First-principles data

harmonic phonons (r2SCAN+U, with PBEsol+U's Born charges) gives Cu3MgV4O14 [P1] a square root of the one-axis MSD of copper atoms at 298 K calculated with r²SCAN+U of 0.103 Å and an average vibrational frequency of Cu atoms (r2SCAN+U) of 194 1/cm.